DFT results

With GGA-PBEsol, we obtain for a neutral Sn-on-Hf antisite in HfSnO4 [Cmmm] (24-atom cell, from the pure elements) (remark: doubtful) a defect formation enthalpy ΔHf of 5.71 eV. With MACE-MPA-0 (machine-learned potential), we obtain for the neutral O vacancy (site 2 of 2) in KNbO3 [Amm2] (in-plane strain: -1% biaxial, plane: (100), cell size: 30 atoms, μi = μi(pure element)) a defect formation enthalpy ΔHf of 4.36 eV. With GGA-PBEsol, we obtain for the neutral Pd vacancy in L11 PtPd (supercell of 32 atoms, under palladium-rich conditions) a defect formation enthalpy ΔHf of 1.12 eV. Calculations on a neutral Cd-on-Zn antisite defect (site 2 of 3) in MgCdZn3Se5 [Imm2] (30 atoms per supercell, pure elements as reference) with r²SCAN yield a defect formation enthalpy ΔHf of 0.22 eV. Calculations on a neutral Al vacancy (site 2 of 3) in InGa2Al3N6 [Pm] (24-atom cell, from the pure elements) with r2SCAN+D3(BJ)-ATM yield a defect formation enthalpy ΔHf of 8.99 eV. With DFT-LDA, we obtain for the neutral Pb vacancy in rock-salt PbS (supercell of 32 atoms, under lead-rich conditions) (remark: doubtful: it includes the strain energy of another functional's geometry) a defect formation enthalpy ΔHf of 2.83 eV. With SevenNet-l3i5 (machine-learned potential), we obtain for a neutral Mg vacancy in Mg2LaTe3F [P-6m2] (under +1.6% of biaxial strain in the (0001) plane (on the ordered crystal's own axes), 28-atom cell, from the pure elements) a defect formation enthalpy ΔHf of 2.16 eV. Calculations on a neutral Li vacancy in NaLiNb2O6 [R3] (40-atom cell, from the pure elements) with GGA-PBEsol yield a defect formation enthalpy ΔHf of 4.98 eV. Calculations on a neutral Zr-on-Hf antisite defect in ordered Hf0.25Zr0.75C [Pm-3m] (32 atoms per supercell, pure elements as reference) with GGA-PBEsol yield a defect formation enthalpy ΔHf of 0.12 eV. With PET-OMat-S+D3(BJ) (machine-learned potential), we obtain for a neutral Zn self-interstitial in ordered Mg0.75Zn0.25S [Pm-3m] (32 atoms per supercell, pure elements as reference) a defect formation enthalpy ΔHf of 2.38 eV. With r²SCAN, we obtain for a neutral Mn vacancy in CuMnSb [I-4m2] (24-atom cell, from the pure elements) (remark: doubtful: it includes the strain energy of another functional's geometry) a defect formation enthalpy ΔHf of -0.12 eV. Calculations on the neutral O vacancy (3-fold site) in polar orthorhombic ZrO2 (supercell of 24 atoms, under zirconium-rich conditions) with DFT-LDA (remark: doubtful: it includes the strain energy of another functional's geometry) yield a defect formation enthalpy ΔHf of 1.01 eV. Calculations on the neutral W vacancy (next to 1 Mo, 1 Ta and 6 W) in TaW5Mo2 [Pm] (32 atoms per supercell, pure elements as reference) with GGA-PBE (remark: doubtful: it includes the strain energy of another functional's geometry) yield a defect formation enthalpy ΔHf of 3.73 eV. With MACE-MPA-0 (machine-learned potential), we obtain for the neutral Ti vacancy in TiSiC2 [R3m] (28 atoms per supercell, pure elements as reference) a defect formation enthalpy ΔHf of 5.31 eV. Calculations on a neutral Zr-on-Nb antisite defect in Zr2NbMoN4 [Pmm2] (32 atoms per supercell, pure elements as reference) with PET-MAD-S 1.6 (machine-learned potential) yield a defect formation enthalpy ΔHf of -1.53 eV. With GGA-PBEsol, we obtain for a neutral Ga vacancy (site 2 of 3) in Ga3AlO6 [R3] (40-atom cell, from the pure elements) a defect formation enthalpy ΔHf of 9.25 eV. With SevenNet-l3i5 (machine-learned potential), we obtain for a neutral Al vacancy in AlGaO3 [R3c] (40-atom cell, from the pure elements) a defect formation enthalpy ΔHf of 11.65 eV. Calculations on a neutral Hf-on-Zr antisite defect in Sr2HfZrO6 [Pmna] (40 atoms per supercell, pure elements as reference) with GGA-PBEsol (remark: doubtful) yield a defect formation enthalpy ΔHf of -0.46 eV. Calculations on a neutral O interstitial in Mg4SnSiO8 [F-43m] (28-atom cell, from the pure elements) with AM05 (remark: doubtful: it includes the strain energy of another functional's geometry) yield a defect formation enthalpy ΔHf of 1.42 eV. With r²SCAN, we obtain for the neutral O vacancy (site 1 of 2) in ordered Mg0.5Zn0.5O [Pmc21] (32 atoms per supercell, pure elements as reference) a defect formation enthalpy ΔHf of 5.18 eV. With DFT-LDA, we obtain for the neutral O vacancy (site 6 of 6) in Zn3InAlO6 [R3m] (33 atoms per supercell, pure elements as reference) (remark: doubtful: it includes the strain energy of another functional's geometry) a defect formation enthalpy ΔHf of 4.90 eV. With PBE+D3, we obtain for the neutral Al vacancy (site 1 of 4) in Al4N2SbP [Pm] (32 atoms per supercell, pure elements as reference) (remark: doubtful: it includes the strain energy of another functional's geometry) a defect formation enthalpy ΔHf of 0.87 eV. Calculations on a neutral Se vacancy (site 2 of 3) in NbMoSe3Te [P3m1] (under +0.8% of biaxial strain in the (0001) plane (on the ordered crystal's own axes), 24-atom cell, from the pure elements) with PET-MAD-S 1.6 (machine-learned potential) (remark: doubtful: it includes the strain energy of another functional's geometry) yield a defect formation enthalpy ΔHf of 2.93 eV. Calculations on a neutral Si-on-C antisite in CSi7 [P1] (under -0.75% of biaxial strain in the (001) plane (on the ordered crystal's own axes), 32-atom cell, C-rich) with GGA-PBEsol yield a defect formation enthalpy ΔHf of -0.99 eV. Calculations on the neutral S vacancy in ordered SnS0.5Se0.5 [R-3m] (28 atoms per supercell, pure elements as reference) with MACE-MPA-0 (machine-learned potential) yield a defect formation enthalpy ΔHf of 1.09 eV. Calculations on the neutral Ca vacancy in CaSi2 [P4332] (supercell of 24 atoms, under silicon-rich conditions) with GGA-PBE (remark: doubtful) yield a defect formation enthalpy ΔHf of 1.31 eV. Calculations on a neutral Sc-on-Pt antisite defect in CaScPt4 [F-43m] (24 atoms per supercell, pure elements as reference) with GGA-PBEsol yield a defect formation enthalpy ΔHf of -0.26 eV. With DFT-LDA, we obtain for a neutral Mg-on-Mo antisite defect in tetragonal Sr2MgMoO6 (40 atoms per supercell, pure elements as reference) (remark: doubtful: it includes the strain energy of another functional's geometry) a defect formation enthalpy ΔHf of 8.79 eV. With PET-OMAD-S (machine-learned potential), we obtain for a neutral As self-interstitial in ordered NiAs0.5Sb0.5 [P-6m2] (32 atoms per supercell, pure elements as reference) a defect formation enthalpy ΔHf of 2.57 eV. With DFT-LDA, we obtain for a neutral Nb-on-W antisite in NbWSe4 [P-6m2] (24-atom cell, from the pure elements) (remark: doubtful: it includes the strain energy of another functional's geometry) a defect formation enthalpy ΔHf of -0.93 eV. Calculations on a neutral S-on-Sn antisite defect in ZrSnS3Se [P3m1] (24 atoms per supercell, pure elements as reference) with DFT-LDA (remark: doubtful: it includes the strain energy of another functional's geometry) yield a defect formation enthalpy ΔHf of 2.72 eV. Calculations on the neutral B vacancy in ThRu2B2 [Fddd] (30 atoms per supercell, pure elements as reference) with SevenNet-0 (machine-learned potential) yield a defect formation enthalpy ΔHf of 1.26 eV.